DFT results

## CdAlCl$_{4}$ (cadmium aluminum chloride) [P-1]
DFT-HSE06 results
calculated least direct gap: 4.12 eV

## dibismuth tritelluride [C2/m], temperature: 300
r2SCAN+rVV10 results
lattice thermal conductivity in its best direction at 300 K by the Boltzmann equation in r2SCAN: 1.77 W/(m K)
lattice thermal conductivity in its worst direction at 300 K by the Boltzmann equation in r2SCAN: 0.64 W/(m K)
ratio of the best direction's lattice thermal conductivity to the worst's at 300 K by the Boltzmann equation in r2SCAN: 2.78
mean lattice thermal conductivity with one isotope of each element at 300 K by the Boltzmann equation in r2SCAN: 1.15 W/(m K)
mean width of the phonons, as a share of their frequency, at 300 K by the Boltzmann equation in r2SCAN: 2.5 %
free path beyond which half of the heat is carried at 300 K by the Boltzmann equation in r2SCAN: 24.0 nm

## orthorhombic zinc tin nitride [Pna2$_{1}$]
DFT-HSE06 results
calculated least direct gap: 1.36 eV

## LuAuO$_{2}$ (lutetium gold oxide) [R-3m]
DFT-HSE06 results
formation energy: -2.28 eV per atom